First-principles data

With DFT (PBE), we obtain for Cs4AuI3 (space group Pm-3m) a formation energy of -1.25 eV/atom.
With r²SCAN+U+rVV10, we obtain for AgFeCl6 (space group P2/m) a formation energy of -0.67 eV/atom.
Calculations on Li2NbSe2Br (space group P-6m2) with HSE06+D3 yield a formation energy of -1.43 eV/atom.
With r²SCAN+rVV10, we obtain for Zn2BeMoN4 (space group Pc) a formation energy of -0.58 eV/atom.
With r2SCAN meta-GGA, we obtain for Li3CuRh4O8 (space group R-3m) a formation energy of -1.20 eV/atom.
With r²SCAN+U, we obtain for NaCoMoCl6 (space group P312) a formation energy of -1.40 eV/atom.
With r2SCAN meta-GGA, we obtain for ZrC (space group P63/mmc) a formation energy of -0.70 eV/atom. Experimentally, ZrC (Fm-3m) has a formation enthalpy of -188 kJ/mol (298 K).
Calculations on Ba3EuTe4 (space group Pm-3m) with DFT (PBE) yield a formation energy of -1.76 eV/atom.